DFT results

InGeSe (R$\bar{3}$m) was studied in HSE06 with spin-orbit coupling where it matters, over all directions, where its m$_{e}$* equals 0.08 mₑ.
Sn$_{2}$Mg$_{3}$O$_{7}$ (Cmc2$_{1}$) was studied in HSE06 with spin-orbit coupling where it matters, over all directions, where its m$_{e}$* equals 0.33 mₑ.
SrGeS3 (P21/c) was studied in HSE06 with spin-orbit coupling where it matters, over all directions, where its m$_{e}$* equals 0.81 mₑ.
In$_{2}$SrP$_{2}$ (P6$_{3}$/mmc) was studied in HSE06 with spin-orbit coupling where it matters, over all directions, where its m$_{e}$* equals 0.12 mₑ.
Within HSE06 with spin-orbit coupling where it matters, over all directions, Ga$_{2}$Mg$_{3}$Se$_{6}$ (C2) (carriers: electrons) is found to have a m$_{e}$* of 0.21 mₑ.
MgB$_{2}$O$_{4}$ (C2/c) was studied in HSE06 with spin-orbit coupling where it matters, over all directions, where its m$_{e}$* equals 0.58 mₑ.
Ba3Sn2S7 (P21/c) was studied in HSE06 with spin-orbit coupling where it matters, over all directions, where its m$_{e}$* equals 1.11 mₑ.
Within HSE06 with spin-orbit coupling where it matters, over all directions, wurtzite-derived Zn$_{2}$PN$_{3}$ is found to have a m$_{e}$* of 0.35 mₑ.
Within HSE06 with spin-orbit coupling where it matters, over all directions, Ba2CaP2 (Cmcm) is found to have a m$_{e}$* of 0.40 mₑ.
Within HSE06 with spin-orbit coupling where it matters, over all directions, AlIn$_{2}$P$_{3}$ (I$\bar{4}$m2) is found to have a m$_{e}$* of 0.18 mₑ.
Within HSE06 with spin-orbit coupling where it matters, over all directions, CuAu-I ordered GaInAs$_{2}$ (P$\bar{4}$m2) is found to have a m$_{e}$* of 0.05 mₑ.
Ga$_{2}$CdO$_{4}$ (Pnma) was studied in HSE06 with spin-orbit coupling where it matters, over all directions, where its m$_{e}$* equals 0.23 mₑ.
Ga$_{2}$GeO$_{5}$ (Pnnm) was studied in HSE06 with spin-orbit coupling where it matters, over all directions, where its m$_{e}$* equals 0.33 mₑ.
Within HSE06 with spin-orbit coupling where it matters, over all directions, cubic spinel Ga$_{2}$ZnO$_{4}$ is found to have a m$_{e}$* of 0.28 mₑ.
HgMgSe$_{2}$ (Pmn2$_{1}$) was studied in HSE06 with spin-orbit coupling where it matters, over all directions, where its m$_{e}$* equals 0.14 mₑ.
Mg3Se2S (Cmc21) was studied in HSE06 with spin-orbit coupling where it matters, over all directions, where its m$_{e}$* equals 0.23 mₑ.